Computed values

HSE06 on r2SCAN geometries gives an H atom (of a hydroxyl; nearest O at 0.989 and 1.77 Å; its O has Zn at 2.01 Å (which has 4 O), Zn at 2.23 Å (4 O), Zn at 2.32 Å (4 O), In at 2.47 Å (6 O)) at an O vacancy holding two H (charge +2; as one H on metal and a hydroxyl; the missing O was bonded to 2 In and 2 Zn; nearest metals Zn at 1.8 Å, Zn at 2.3 Å, In at 2.5 Å, In at 2.6 Å and Zn at 2.8 Å) in a-InZnO (In:Zn = 1:3) (remark: such values missed their lab check, which had only other elements; a learned potential made the glass) a quadrupole coupling C_Q of ²H of 0.219 MHz and a field-gradient asymmetry η of 0.10.

LAK on r2SCAN geometries gives a Zn atom (bonded to 4 O at 1.93 to 2.13 Å) in amorphous 1:1:4 indium-gallium-zinc oxide (undefected host, quenched structure no. 1) (remark: such values missed their lab check; a learned potential made the glass) a quadrupole coupling C_Q of ⁶⁷Zn of -21.2 MHz.

r2SCAN predicts that an O atom (bonded to 1 In, 1 Ga and 1 Zn; 2.22 Å from the defect) at interstitial H (charge +1; as a hydroxyl; nearest metals Zn at 2.5 Å, In at 2.7 Å, Zn at 2.7 Å, In at 2.8 Å and Zn at 2.8 Å) in amorphous 3:1:1 indium-gallium-zinc oxide (remark: such values missed their lab check; a learned potential made the glass) has a quadrupole coupling C_Q of ¹⁷O of 4.71 MHz and a field-gradient asymmetry η of 0.85.

harmonic transition-state theory on r2SCAN+rVV10//rev-vdW-DF2 gives decomposition of adsorbed CHCHO to adsorbed HCO and adsorbed CH on the Ru(0001) surface (remark: the same calculation in rev-vdW-DF2 missed its lab check on barriers) a log10 of the forward rate constant in s⁻¹ (200 °C) of 8.4, a log10 of the forward rate constant in s⁻¹ (300 °C) of 9.2, a log10 of the forward rate constant in s⁻¹ (400 °C) of 9.7 and a log10 of the backward rate constant in s⁻¹ (300 °C, per site at unit coverages) of 6.0.

rev-vdW-DF2 gives an ordered monolayer of the thiol C2H6S (R-SH → RS* + ½ H2, R = ethyl) on bare Ag(111) (5.56 molecules per nm², 2 per cell) (remark: this kind of calculation missed its lab check; without the metal adatoms that real thiolates bind) a monolayer thickness (from the uncoated surface's top atom to the molecules', not counting H) of 4.4 Å.

r2SCAN+rVV10 predicts that the band of the umbrella of CH3 bonded to N (4 modes per cell) at the reacting site after the step Hf(NEtMe)4 → Hf(NEtMe)3* + NEtMe* on bare β-Si3N4(0001) (1.5 nm² cell) (remark: such values missed their lab check in r2SCAN+rVV10; the product may have lower forms) has a harmonic wavenumber (intensity-weighted mean) of 1429 cm-1.

LAK on r2SCAN geometries predicts that a Zn atom (bonded to 4 O; 2.92 Å from the defect) at interstitial H (charge +1; as a hydroxyl; nearest metals Zn at 2.5 Å, Zn at 2.7 Å, In at 2.7 Å, Zn at 2.7 Å and Ga at 2.8 Å) in amorphous 1:3:6 indium-gallium-zinc oxide (remark: such values missed their lab check; a learned potential made the glass; includes a lasting rearrangement of the glass) has a quadrupole coupling C_Q of ⁶⁷Zn of 21.6 MHz.

r2SCAN with semicore states gives a Ga atom (bonded to 5 O at 1.85 to 2.03 Å) (the lower in coupling of 2 such) in amorphous InGaZnO4 (cooled at 270 K/ps) (defect-free, quenched sample 3) (remark: such values missed their lab check; a learned potential made the glass) a quadrupole coupling C_Q of ⁷¹Ga of -19.5 MHz.

PBE0-D3(BJ) gives the gas-phase reaction CuCp(NCMe) → CuCp + MeCN (NCMe: acetonitrile) (remark: this method missed its lab check) a bond dissociation enthalpy at 298 K of 153.5 kJ/mol and a reaction entropy at 298 K and 1 bar of 145 J/(mol K).

HSE06 on r2SCAN geometries gives a Zn atom (with a share of the trapped electrons; neighbours O at 1.95 and 2.09 Å; nearest metal Ga at 2.49 Å; 1.45 Å from the defect) at an O vacancy (charge 0; the missing O was bonded to 1 Ga and 2 Zn; nearest metals Zn at 1.4 Å, Ga at 1.5 Å, Zn at 2.2 Å, Ga at 3.2 Å and Ga at 3.5 Å) in a-GaZnO (Ga:Zn = 1:2) (remark: such values missed their lab check; a learned potential made the glass) a quadrupole coupling C_Q of ⁶⁷Zn of 38.3 MHz and a field-gradient asymmetry η of 0.66.

PBEsol on r2SCAN geometries predicts that V_Ti (q = 0) in TiSi2 in Fddd, no. 70 (rich limits from the elemental reference phases or the onset of spontaneous vacancy formation, neglecting secondary compound phases) (remark: not checked against measurements) has a formation energy (Ti-rich) of 4.15 eV and a formation energy (Si-rich) of 2.14 eV.

HSE06-D3(BJ)//r2SCAN+rVV10 predicts that the reaction Si-H* + MoCl5 → Si-Cl* + MoHCl4 on (101) surface of α-cristobalite SiO2 with 4.9 Si–H bonds per nm² (surface cell area 1.63 nm²) (remark: r2SCAN+rVV10 missed its lab check on barriers) has an activation barrier (from the adsorbed state) of 0.77 eV and a transition-state energy (relative to the separated reactants) of 0.13 eV.

HSE06 gives Sb_N in wurtzite GaN (total spin moment of 1 μB in the +1 charge state and 0 μB in the 0 charge state) (remark: such values missed their lab check) a relaxation energy (charge +1, from the geometry of charge 0) of 0.47 eV, a Huang Rhys factor (charge +1, from the geometry of charge 0) of 11, an effective phonon energy (charge +1, along the +1/0 configuration coordinate) of 35 meV, a relaxation energy (charge 0, from the geometry of charge +1) of 0.52 eV, a Huang Rhys factor (charge 0, from the geometry of charge +1) of 11 and an effective phonon energy (charge 0, along the +1/0 configuration coordinate) of 39 meV.

ωB97M-V/SMD//B3LYP-D4 predicts that the H3PO4-induced splitting of the Si–N bond in a water-solvated silicon nitride cluster (Si(OH)3-NH2) (2 extra explicit H2O, [etchant] = 1 M, associative pathway) (remark: this method missed its lab check) has a Gibbs energy of the reactant complex relative to the separated reactants (25 °C) of -11.7 kJ/mol, a Gibbs energy of the first transition state relative to the separated reactants (Si-O forms, 25 °C) of -3.4 kJ/mol, a Gibbs energy of the intermediate relative to the separated reactants (adduct, 25 °C) of -39.2 kJ/mol, a Gibbs energy of the second transition state relative to the separated reactants (Si-N breaks, 25 °C) of -10.1 kJ/mol and a Gibbs energy of the product complex relative to the separated reactants (25 °C) of -70.1 kJ/mol.

PBEsol predicts that the band of the Al-O stretch of OH bonded to two Al (mixed with the motion of the slab's own bonds; 3 modes per cell) at the reacting site after the step O-H* + HfCl4 → O-HfCl3* + HCl on hydroxylated α-Al2O3(0001) slab bearing 15.3 bridging OH per square nanometer of surface (1.4 nm² surface cell) (remark: the product may have lower forms) has a mean length of the stretching bonds of 1.810 Å.

ωB97M-V//r2SCAN+rVV10 with a CCSD(T) cluster correction gives the reaction O-H* + SiH3(NiPr2) → O-SiH3* + HNiPr2 (first ligand exchange) on Ge(100)-(2×1) with each dimer carrying OH on one atom and H on the other, OH always on the same side of the row (1.28 nm² supercell) (remark: not checked against measurements; includes a rearrangement after desorption; the by-product is still bonded) a desorption energy of the gaseous product of -0.16 eV.